Simulation summary

With r²SCAN, we obtain for Rh2TiSn [Fm-3m] (remark: the magnetic order is undecided) a magnetic moment of 0.25 μB/atom.
Calculations on BaLaBrF4 [R3m] with r²SCAN+D3 yield a magnetic moment of 0.00 μB/atom.
Calculations on ordered CuAlSe0.5S1.5 [C2] with HSE06+D3 yield a magnetic moment of 0.00 μB/atom.
Calculations on Pr2Co2Si2I [P-4m2] with r²SCAN (remark: 4f moments left out) yield a magnetic moment of 0.00 μB/atom.
Calculations on TlPb2Cl7 [C2/m] with r²SCAN+rVV10 yield a magnetic moment of 0.00 μB/atom.
Calculations on NaAlSi [P4/nmm] with r²SCAN+rVV10 yield a magnetic moment of 0.00 μB/atom.
With r²SCAN, we obtain for Sc2In2Ti3N4 [R-3m] a magnetic moment of 0.00 μB/atom.
Calculations on LaUSe2 [R-3m] with r²SCAN (remark: the magnetic order is undecided) yield a magnetic moment of 0.80 μB/atom.
Calculations on matlockite-type SrBrF [P4/nmm] with r²SCAN yield a magnetic moment of 0.00 μB/atom.
With r²SCAN, we obtain for W2N3 [R-3m] a magnetic moment of 0.00 μB/atom.
Calculations on monoclinic Ga2S3 [Cc] with r²SCAN yield a magnetic moment of 0.00 μB/atom.
Calculations on BaMgBiF [P4/nmm] with r²SCAN yield a magnetic moment of 0.00 μB/atom.
Calculations on Be3Al2Si6O18 [P6/mcc] with PBEsol yield a magnetic moment of 0.00 μB/atom.
With PBE, we obtain for SrCe4Rh5 [Cmcm] a magnetic moment of 0.00 μB/atom.
With r²SCAN+rVV10, we obtain for α-Ta5Si3 [I4/mcm] a magnetic moment of 0.00 μB/atom.
Calculations on AgHg [Pmma] with r²SCAN yield a magnetic moment of 0.00 μB/atom.
With r²SCAN, we obtain for Zr3Al5Sn2 [Cmmm] a magnetic moment of 0.00 μB/atom.
With r²SCAN+rVV10, we obtain for Ta2CS2 [R3m] a magnetic moment of 0.00 μB/atom.
Calculations on NbBO4 [I41/amd] with r²SCAN+rVV10 yield a magnetic moment of 0.00 μB/atom.
Calculations on sulvanite-type Cu3TaTe4 with r²SCAN+D4 yield a magnetic moment of 0.00 μB/atom.
With r²SCAN, we obtain for Zr2Ga3 [Fdd2] a magnetic moment of 0.00 μB/atom.
Calculations on CaBeO2 [I-42d] with r²SCAN+rVV10 yield a magnetic moment of 0.00 μB/atom.
Calculations on CaSO4 [I-42m] with r²SCAN yield a magnetic moment of 0.00 μB/atom.
Calculations on Pd2Sb [P-62m] with r²SCAN yield a magnetic moment of 0.00 μB/atom.